First-principles data

adlayer of Cp on Si-terminated tetragonal WSi2(112), periodic surface cell of 1.24 square nanometres / RPBE//rev-vdW-DF2 (remark: not checked against measurements; the surface itself rearranges; a forced packing, past saturation) / mean energy of formation per adsorbate from CH4(g) and H2(g) at 5.6 per nm²: 7.51 eV / mean energy of formation per adsorbate from CH4(g) and H2(g) at 6.4 per nm²: 8.22 eV
Si(100) 2×1 with each dimer OH-capped on one atom and H-capped on the other, the OH-capped atoms all on the same side of the row, etch step (*Si)2(*SiH)Si(OH) + HF(g) + H2O(g) → (*Si)2(*SiH)SiF + H2O(g) + H2O(g) (HF replacing OH, with H2O as the proton's relay), in-plane supercell area: 1.18 nm2 / HSE06-D3(BJ)//r2SCAN+rVV10 (remark: r2SCAN+rVV10 missed its lab check on barriers; a higher saddle may lie on the way) / intrinsic activation energy (relative to the adsorbed reactant): 0.84 eV / apparent activation barrier relative to the separated reactants: -0.57 eV / reverse reaction barrier with the products still adsorbed: 0.46 eV / maximum energy climb along the path through desorption, from any state to a later one: 1.11 eV
hydroxyl-terminated monoclinic HfO2(-111) with 2.3 terminal and 2.3 bridged OH per nm², band of the bend of OH bonded to two Hf (the 3rd highest in wavenumber of 3 such; one mode per cell) at the reacting site after the step OH* + EtSH → SEt* + H2O, slab model with a cell area of 1.3 nm² / PBEsol (remark: not checked against measurements; the product may have lower forms; rough, from few k-points) / total in-plane IR intensity per cell (both components added): 150 km/mol
a free-standing (112) film of 8 cation layers cut from tetragonal (P42/nmc) Hf0.5Zr0.5O2, indexed on a 3.6 × 3.6 × 5.2 Å cell, Hf and Zr in alternate planes, with 3 × (O replaced by NH) on each face per 37 Å² cell / r2SCAN+rVV10 (remark: not checked against measurements; rough, as the bare film leaves this phase) / reaction energy ΔE per replacement of O with NH on the pristine film, consuming NH3 and releasing H2O (negative if favourable): 1.005 eV
aqueous-phase [Hf(C2H3O2)2(OH)2(H2O)2], pentagonal bipyramidal, singlet, ligand bound by 3 carboxyl O; ligand, in any protonation state: acetate / ωB97M-V/SMD//B3LYP-D4 with 12 explicit outer waters / net IAO charge on the outer-sphere waters: -0.01 e
adsorbed H atom on C-precovered Rh(111), C precoverage 4.0 × 10¹⁴ cm⁻², periodic surface cell of 1.01 square nanometres / rev-vdW-DF2 (remark: this method missed its lab check on clean surfaces) / H2(g)-referenced formation energy: -0.41 eV / adsorption energy penalty vs. the clean surface (positive = weaker binding): 0.11 eV
the gas-phase dissociative ionization e⁻ + Rh(EtCp)(CO)2 → Rh(CO)2 + EtCp⁺ + 2 e⁻ / PBE0-D3(BJ)//ωB97X-D3(BJ) (remark: not checked against measurements; a ground state's spin is unsure) / 0 K thermochemical threshold energy: 11.49 eV
InGaZnO4 in a low-density amorphous state at 4.75 g/cm³, Ga atom (bonded to 4 O; 2.59 Å from the defect) at interstitial H (charge +1; as a hydroxyl; nearest metals Ga at 2.4 Å, Ga at 2.6 Å, Zn at 2.7 Å, Zn at 2.9 Å and In at 3.2 Å) / r2SCAN (remark: not checked against measurements; a learned potential made the glass; without the cell's charged background, about 0.2 eV higher per unit of positive charge; with the core hole its sign may differ) / initial-state Ga 1s core-level shift (CLS) from the mean Ga binding energy in the defect-free film: 0.01 eV / initial-state Ga 1s core-level binding energy shift relative to the same atom in the defect-free structure: 0.18 eV
clean a-Al2O3 surface, bis(ethylcyclopentadienyl)ruthenium adsorbed, cell footprint 1.11 nm², gas pressure set to 10 Pa / transition-state theory on HSE06-D3(BJ)//r2SCAN+rVV10 (remark: not checked against measurements; includes a rearrangement of the surface; one patch of a glass that a learned potential made) / log10 θeq of the intact molecule at 250 °C, neglecting reactions: 0.0
the aqueous cleavage of the Si-O bond of Si(OH)-O at a corner of the cube Si8O12, whose other corners bear H (a cluster model of SiO2) by HF, 3 further explicit waters, etchant at 1 mol/L, associative path / ωB97M-V/SMD//B3LYP-D4 (remark: this method missed its lab check; in ωB97M-V/SMD it lies below a neighboring minimum, so is no barrier from that side) / ΔG_TS1 relative to the sum of the isolated reactants (Si–F bond making, T = 25 °C): 18.9 kJ/mol
Pca2₁ HfO2 with an uncompensated oxygen-vacancy concentration of 4.69% of the O sublattice, 0 GPa, relaxed Hf32O61 supercell, single domain, 1-axis on the long axis, 3-axis on the polarization vector as defined from cubic fluorite / r2SCAN (remark: not checked against measurements) / d33: -3.1 pm/V / d31: -2.5 pm/V / d32: -1.6 pm/V / d15: -2.2 pm/V / d24: 6.9 pm/V / effective d33,f of a film clamped by its substrate, along c: -4.42 pm/V
LuSi (space group Cmcm), vacancies created by randomly removing Lu atoms, c = 6.2/100 per lattice site, or 12% relative to Lu sites only / PBEsol / theoretical density: 7.75 g/cm^3 / ΔV/V0 vs. the defect-free crystal with equal site count (uncertainty ≥ 0.5 percentage points): -0.9 %
the reaction SiCl3N(CH3)2* → SiCl2N(CH3)2* + Cl* on Si-terminated TaSi2(10-12) / RPBE//rev-vdW-DF2 (remark: the reactant is unbound in this method, so this means little) / barrier height from the adsorbed reactant to the transition state: 0.96 eV
free pair of neutral magnesium and zinc atoms, Φ = V/VC, with VC the bare-nucleus Coulomb repulsion, lowest electronic state found / scalar-relativistic r2SCAN (remark: not checked against measurements) / screening function of the repulsive pair potential at 1.8 Å: 0.00139 / screening function of the repulsive pair potential at 2 Å: 0.000813 / screening function of the repulsive pair potential at 2.2 Å: 0.000440 / screening function of the repulsive pair potential at 2.4 Å: 0.000210 / screening function of the repulsive pair potential at 2.6 Å: 7.32e-05 / screening function of the repulsive pair potential at 2.8 Å: -2.45e-06
gaseous GaClBr2, name: dibromochlorogallium / ωB97X-D3(BJ) / Ga-Cl internuclear distance: 2.113 angstrom / Ga–Br distance (center to ligand): 2.247 angstrom / ∠Br–Ga–Br: 121 ° / Br–Ga–Cl angle: 120 °
bare Co(0001) slab, surface Co atom (bonded to 9 Co, and to O and C of the adsorbate; 0.1 Å above the adsorbate-free surface's top heavy atom; one of 2 alike) beside reacted W(CO)6 (split into C5O5W (on Co) and CO (on Co)), adsorption density 1.19 nm⁻² / r2SCAN ΔSCF on r2SCAN+rVV10 geometries (remark: its lab check passed, but had no case like this; its calibration, in a metal, may not carry over; other products may be lower; about the mean of a spin-split line) / Co 2p3/2 BE (vs. EF, one-point calibration to experiment): 778.28 eV